WMoSi2 (space group Imm2) was studied in SevenNet-l3i5 (machine-learned potential), where its arithmetic mean of the Voigt and Reuss shear moduli equals 80.32 GPa, its aggregate Young's modulus Y (VRH) equals 214.4 GPa, its VRH Poisson's ratio equals 0.335, its polycrystalline P-wave velocity equals 5.923 km/s, its v_t (polycrystal) equals 2.951 km/s and its elastic Debye temperature θ_D equals 398.6 K.

Within rigid-ion Morse (force field), cubic perovskite BaSiO3 is found to have an arithmetic mean of the Voigt and Reuss shear moduli of 76.89 GPa, an aggregate Young's modulus Y (VRH) of 204.3 GPa, a single-crystal elastic constant C11 of 219.6 GPa, a single-crystal elastic constant C12 of 188.7 GPa, a single-crystal elastic constant C44 of 188.7 GPa and a VRH Poisson's ratio of 0.329.